## Sr2CaWO6 [P21/c], neutral Sr vacancy, Sr-rich
r²SCAN results
unrelaxed formation energy: 10.66 eV
change of net moment: 2 μB

## triclinic Ca$_2$CrN$_3$ [#2], neutral calcium monovacancy, site 2i at 0.34 0.55 0.3, Ca-rich
r²SCAN results
unrelaxed formation energy: 5.30 eV
change of net moment: 2 μB

## FeSi-type ruthenium monosilicide, neutral silicon monovacancy, Si-rich
r²SCAN results
unrelaxed formation energy: 3.40 eV

## orthorhombic ZnAlON [#26], neutral aluminum monovacancy, Al-rich
r²SCAN results
unrelaxed formation energy: 11.05 eV
change of net moment: 1 μB

## η-MgZn$_2$ [#194], neutral magnesium monovacancy, Mg-rich
r²SCAN results
unrelaxed formation energy: 1.15 eV

## Mg4P6N12S [I-43m], neutral Mg vacancy, Mg-rich
r²SCAN results
unrelaxed formation energy: 8.33 eV

## chalcopyrite silver indium telluride, neutral tellurium monovacancy, Te-rich
r²SCAN+rVV10 results
unrelaxed formation energy: 3.23 eV
change of net moment: 0.0 μB

## monoclinic Ca$_2$NbN$_3$ [#15], neutral calcium monovacancy, Ca-rich
r²SCAN results
unrelaxed formation energy: 6.84 eV